compound, symmetry, case, method, remark, result
In₂B₂PAs₃, Cm, -, TASK, -, mean electron effective mass 0.25 m_e
PbWF₆, Fm3̄m, -, DFT (LDA), -, formation energy -2.51 eV/atom
InGa2Al3Sb6, Pmm2, -, DFT-r2SCAN, doubtful, mean electron effective mass 0.15 m_e
AuSBr, P1̄, -, PET-MAD-S 1.6+D3(BJ) (machine-learned potential), -, volume 25.7 Å³/atom
Hf₄AuSnN₂, P6̄m2, -, HISS, -, calculated band gap 0.00 eV
L1₂-ordered Pd₃Ag, -, -1.5% equibiaxial strain in (001), LAK, -, density of states within about 0.2 eV of the Fermi level 0.961 states/eV per atom
Ac₂NOBr, P3m1, -, DFT-r2SCAN, -, lattice constant a 4.241 Å; lattice constant c 7.919 Å; density 7.591 g/cm³; mean distance to the nearest neighbour 2.648 Å; mean distance from Br to its 18 nearest neighbours 3.853 Å
WNi₄, I4/mmm, -, DFT-PBEsol, without LO-TO splitting, highest zone-center phonon frequency 275 cm-1
CdHfAs₂, R3̄m, -, DFT-PBEsol, -, volume 21.1 Å³/atom
MnInAl, P42/mmc, -, DFT-HSE06, not the ground state; doubtful, bulk modulus 50 GPa
Ba₂HfS₂Se₂, I4/mmm, -1.2% equibiaxial strain in (001), DFT-HSE06, -, lattice constant a 4.900 Å; lattice constant c 16.51 Å; density 5.656 g/cm³; mean distance to the nearest neighbour 2.750 Å; shortest distance from S to its first shell of neighbours 2.450 Å; longest distance from S to its first shell of neighbours 2.450 Å
W₄Mo₃, R3m, -, DFT (LDA), -, volume 15.3 Å³/atom